orthorhombic In$_2$B$_2$AsSb$_3$ [No. 44], at p = 0.5 GPa by PET-MAD-S 1.6 (machine-learned potential) -> V/N 23.5 Å³ per atom